Calculated properties

formula  space group  case  method  remark  result
GaP  -  vacancy–N defect pair (V_Ga–N_P), net charge -3 e  r2SCAN meta-GGA  such values missed their lab check, which had only other elements; one k-point can split like atoms by about 0.3 eV  initial-state Ga 2p binding-energy shift from the perfect crystal (mean over 3 atoms 2.5 Å from the defect's centre) -0.91 eV; initial-state P 2p binding-energy shift from the perfect crystal (mean over 3 atoms 2.9 Å from the defect's centre) -1.64 eV; initial-state Ga 2p binding-energy shift from the perfect crystal (mean over 6 atoms 4.0 Å from the defect's centre) -1.00 eV; initial-state P 2p binding-energy shift from the perfect crystal (mean over 3 atoms 4.7 Å from the defect's centre) -0.78 eV
CuAu-I ordered In0.5Ga0.5As  -  vacancy–Sn defect pair (V_In–Sn_In), q = -2, mostly random alloy modeled by alternating In/Ga (001) layers  r2SCAN meta-GGA  such values missed their lab check, which had only other elements; one k-point can split like atoms by about 0.3 eV  initial-state Ga 2p binding-energy shift from the perfect crystal (mean over 2 atoms 3.5 Å from the defect's centre) -0.45 eV; initial-state Ga 2p binding-energy shift from the perfect crystal (mean over 2 atoms 3.6 Å from the defect's centre) -0.47 eV; initial-state In 3d binding-energy shift from the perfect crystal (mean over 2 atoms 4.5 Å from the defect's centre) -0.52 eV; initial-state Ga 2p binding-energy shift from the perfect crystal (mean over 4 atoms 5.3 Å from the defect's centre) -0.58 eV; initial-state In 3d binding-energy shift from the perfect crystal (one atom 6.0 Å from the defect's centre) -0.49 eV
GaAs  -  Cu–B defect pair (Cu_Ga–B_Ga), net charge 0 e  r2SCAN meta-GGA  such values missed their lab check, which had only other elements; the ground state's spin is unsure; one k-point can split like atoms by about 0.3 eV  initial-state Ga 2p binding-energy shift from the perfect crystal (mean over 2 atoms 5.3 Å from the defect's centre) -0.15 eV; initial-state Ga 2p binding-energy shift from the perfect crystal (one atom 5.9 Å from the defect's centre) -0.01 eV
beta-Ga2O3  C2/m, no. 12  S–Be defect pair (S_O–Be_Ga), -1 charge state, on the gallium site coordinated by 4 O at 1.84 to 1.87 Å and the oxygen site coordinated by 3 Ga at 1.84 to 1.94 Å  r2SCAN meta-GGA  such values missed their lab check, which had only other elements  initial-state Ga 2p binding-energy shift from the perfect crystal (mean over 2 atoms 2.9 Å from the defect's centre) -0.23 eV; initial-state Ga 2p binding-energy shift from the perfect crystal (mean over 2 atoms 3.0 Å from the defect's centre) -0.34 eV; initial-state Ga 2p binding-energy shift from the perfect crystal (mean over 2 atoms 3.7 Å from the defect's centre) -0.28 eV; initial-state Ga 2p binding-energy shift from the perfect crystal (one atom 3.8 Å from the defect's centre) -0.42 eV